## Mg3Y (Fm-3m, #225), pressure: 3 GPa
r²SCAN results
near-Fermi-level density of states (DOS, window half-width ≈ 0.2 eV): 0.399 states/eV per atom
mean Fermi velocity ⟨v_F⟩: 7.072 10⁵ m/s

## diamond-cubic Ge
LDA (VWN) results
near-Fermi-level density of states (DOS, window half-width ≈ 0.2 eV): 0.024 states/eV per atom

## AlCoCu (F-43m, #216), +1% equibiaxial strain in (111)
GGA-PBE results
near-Fermi-level density of states (DOS, window half-width ≈ 0.2 eV): 1.033 states/eV per atom
mean Fermi velocity ⟨v_F⟩: 2.570 10⁵ m/s
spin polarisation of the electronic states near the Fermi level: -42.65 %
maximum atom-resolved spin moment: 0.725 μ_B
total energy per atom referenced to zero strain: 0.137 meV atom⁻¹
direction-averaged in-plane stress σ_ip (positive for tension): 0.227 GPa

## Mn3IrAl3Sn (P-6m2)
r²SCAN results
near-Fermi-level density of states (DOS, window half-width ≈ 0.2 eV): 0.743 states/eV per atom
spin polarisation of the electronic states near the Fermi level: -47.83 %
maximum atom-resolved spin moment: 3.317 μ_B

## MnFe3 (Pmm2), +0.8% biaxial strain in the (010) plane
GGA-PBEsol results
near-Fermi-level density of states (DOS, window half-width ≈ 0.2 eV): 1.109 states/eV per atom
mean Fermi velocity ⟨v_F⟩: 3.040 10⁵ m/s
total energy per atom referenced to zero strain: 2.867 meV atom⁻¹
direction-averaged in-plane stress σ_ip (positive for tension): 5.446 GPa

## ordered Cd0.2Hg0.8Se0.2Te0.8 (R-3m, #166)
r²SCAN results
remark: doubtful
near-Fermi-level density of states (DOS, window half-width ≈ 0.2 eV): 0.474 states/eV per atom

## W3ZrSi5 (Cm)
GGA-PBEsol results
near-Fermi-level density of states (DOS, window half-width ≈ 0.2 eV): 0.395 states/eV per atom

## CoNiO2 (R-3m, #166)
GGA-PBE results
near-Fermi-level density of states (DOS, window half-width ≈ 0.2 eV): 0.684 states/eV per atom
mean Fermi velocity ⟨v_F⟩: 1.226 10⁵ m/s
spin polarisation of the electronic states near the Fermi level: -99.94 %
maximum atom-resolved spin moment: 2.378 μ_B

## In4NPSb2 (R3m, #160), pressure: 1 GPa
r²SCAN results
near-Fermi-level density of states (DOS, window half-width ≈ 0.2 eV): 0.126 states/eV per atom

## NbO6Sr2Zr (P4/mmm, #123)
r²SCAN results
near-Fermi-level density of states (DOS, window half-width ≈ 0.2 eV): 0.228 states/eV per atom

## NbReS3Te (P3m1, #156)
PBE+D3(BJ) results
near-Fermi-level density of states (DOS, window half-width ≈ 0.2 eV): 0.963 states/eV per atom

## Cu2LaSb4Y (P4mm, #99), ε_biax = +2.4% in the (110) plane, all other strains zero
GGA-PBEsol results
near-Fermi-level density of states (DOS, window half-width ≈ 0.2 eV): 0.318 states/eV per atom
direction-averaged in-plane stress σ_ip (positive for tension): 3.843 GPa

## β-Sn (I4_1/amd, #141), ε_biax = +1% in the (110) plane, all other strains zero
GGA-PBEsol results
near-Fermi-level density of states (DOS, window half-width ≈ 0.2 eV): 0.485 states/eV per atom
mean Fermi velocity ⟨v_F⟩: 12.61 10⁵ m/s
total energy per atom referenced to zero strain: 2.137 meV atom⁻¹
direction-averaged in-plane stress σ_ip (positive for tension): 1.241 GPa

## Cu3Ni3Sn2 (Pm, #6), uniaxially strained by +0.75% along [001]
GGA-PBEsol results
near-Fermi-level density of states (DOS, window half-width ≈ 0.2 eV): 0.509 states/eV per atom
total energy per atom referenced to zero strain: 0.324 meV atom⁻¹
uniaxial stress (tension positive): 1.067 GPa

## Hf3S6Se2Ta, 2D form
PBE+rVV10L results
near-Fermi-level density of states (DOS, window half-width ≈ 0.2 eV): 0.287 states/eV per atom

## Al2O6PbSr (P4/mmm, #123), pressure: 1.5 GPa
r²SCAN results
near-Fermi-level density of states (DOS, window half-width ≈ 0.2 eV): 0.487 states/eV per atom